DFT results

| Formula | Symmetry | Case | Theory | Remark | Magnetization M [μB per atom] | experiment |
|---|---|---|---|---|---|---|
| orthorhombic gadolinium molybdenum nitride GdMoN₃ | Cmcm, no. 63 | - | r2SCAN meta-GGA | - | 1.40 | - |
| orthorhombic manganese tin sulfide Mn₂SnS₄ | Cmmm, no. 65 | applied [010]–[100] shear of +1.5% | OFR2 | - | 0.00 | - |
| Cu3Au-type Mn₃Ge | - | uniaxial strain ∥ [001]: +2.4%, transverse dimensions constant | SCAN+rVV10 | - | 2.29 | unstrained Mn3Ge (D0_22, I4/mmm): saturation moment per atom = 0.23 μB (298 K, composition Mn3.4Ge) |
| tetragonal Ti-W-Au compound Ti₃WAu₂ | P4/mmm, no. 123 | - | r2SCAN meta-GGA | doubtful | 0.22 | - |